LAK gives TaNiP2 in Pnma (r2SCAN structure, axes b < a < c) a ballistic conductance per area (across the (001) plane) of 0.230 ×10¹⁵ S/m², a ballistic conductance per area (across the (100) plane) of 0.319 ×10¹⁵ S/m², a ballistic conductance per area (across the (010) plane) of 0.296 ×10¹⁵ S/m², a ballistic conductance per area (across the (110) plane) of 0.304 ×10¹⁵ S/m², a ballistic conductance per area (across the (101) plane) of 0.313 ×10¹⁵ S/m² and a ballistic conductance per area (across the (011) plane) of 0.294 ×10¹⁵ S/m².

r2SCAN with spin–orbit coupling gives Ca2MgPt2 intermetallic in Immm (remark: not checked against measurements) a ballistic conductance per area (across the (001) plane) of 0.362 ×10¹⁵ S/m², a ballistic conductance per area (across the (100) plane) of 0.494 ×10¹⁵ S/m², a ballistic conductance per area (across the (010) plane) of 0.516 ×10¹⁵ S/m², a ballistic conductance per area (across the (110) plane) of 0.511 ×10¹⁵ S/m², a ballistic conductance per area (across the (101) plane) of 0.497 ×10¹⁵ S/m² and a ballistic conductance per area (across the (011) plane) of 0.488 ×10¹⁵ S/m².

r2SCAN with spin–orbit coupling gives NbPd2 intermetallic in Immm (remark: not checked against measurements) a ballistic conductance per area (across the (111) plane) of 1.01 ×10¹⁵ S/m² and a ballistic conductance per area (mean over all planes) of 0.881 ×10¹⁵ S/m².

HSE gives V3CP in Cmcm (r2SCAN-optimized geometry with lattice parameters a < c < b) a ballistic conductance per area (across the (111) plane) of 0.637 ×10¹⁵ S/m².

r²SCAN gives HfPdGa intermetallic in P-62c (r²SCAN geometry) a ballistic conductance per area (across the (0001) plane) of 0.311 ×10¹⁵ S/m², a ballistic conductance per area (across the (10-10) plane) of 0.0976 ×10¹⁵ S/m², a ballistic conductance per area (across the (11-20) plane) of 0.101 ×10¹⁵ S/m² and a ballistic conductance per area (across the (10-11) plane) of 0.221 ×10¹⁵ S/m².

HSE predicts that Hf4Al3 intermetallic in P6/mmm (r²SCAN geometry) has a ballistic conductance per area (across the (0001) plane) of 0.467 ×10¹⁵ S/m², a ballistic conductance per area (across the (10-10) plane) of 0.196 ×10¹⁵ S/m², a ballistic conductance per area (across the (11-20) plane) of 0.200 ×10¹⁵ S/m² and a ballistic conductance per area (across the (10-11) plane) of 0.359 ×10¹⁵ S/m².

GGA-PBEsol gives La2Pd2In intermetallic in P4/mbm (r²SCAN geometry) a ballistic conductance per area (across the (001) plane) of 0.396 ×10¹⁵ S/m², a ballistic conductance per area (across the (100) plane) of 0.393 ×10¹⁵ S/m², a ballistic conductance per area (across the (110) plane) of 0.387 ×10¹⁵ S/m², a ballistic conductance per area (across the (101) plane) of 0.412 ×10¹⁵ S/m² and a ballistic conductance per area (across the (111) plane) of 0.416 ×10¹⁵ S/m².

r2SCAN with spin–orbit coupling predicts that Nb7B6C3 in Cmmm (r2SCAN-optimized geometry with lattice parameters a < c < b) has a ballistic conductance per area (across the (001) plane) of 0.336 ×10¹⁵ S/m², a ballistic conductance per area (across the (100) plane) of 0.349 ×10¹⁵ S/m², a ballistic conductance per area (across the (010) plane) of 0.170 ×10¹⁵ S/m², a ballistic conductance per area (across the (110) plane) of 0.348 ×10¹⁵ S/m², a ballistic conductance per area (across the (101) plane) of 0.337 ×10¹⁵ S/m² and a ballistic conductance per area (across the (011) plane) of 0.335 ×10¹⁵ S/m².

r²SCAN predicts that skutterudite BaRu4Sb12 (r²SCAN geometry) has a ballistic conductance per area (across the (001) plane) of 0.124 ×10¹⁵ S/m², a ballistic conductance per area (across the (110) plane) of 0.129 ×10¹⁵ S/m² and a ballistic conductance per area (across the (111) plane) of 0.133 ×10¹⁵ S/m².

LAK predicts that the tungsten nickel nitride W3Ni2N in P4132 (r²SCAN geometry) has a ballistic conductance per area (across the (001) plane) of 0.192 ×10¹⁵ S/m², a ballistic conductance per area (across the (110) plane) of 0.184 ×10¹⁵ S/m² and a ballistic conductance per area (across the (111) plane) of 0.186 ×10¹⁵ S/m².

GGA-PBEsol gives the lithium strontium antimonide Li4Sr3Sb4 in Immm (r2SCAN-optimized geometry with lattice parameters a < b < c) (remark: without dispersion, so weakly bound layers or chains may lie too far apart) a ballistic conductance per area (across the (111) plane) of 0.0959 ×10¹⁵ S/m².

r²SCAN predicts that Ca3Rh8B6 in Fmmm (r2SCAN structure, axes a < b < c) has a ballistic conductance per area (across the (111) plane) of 0.354 ×10¹⁵ S/m².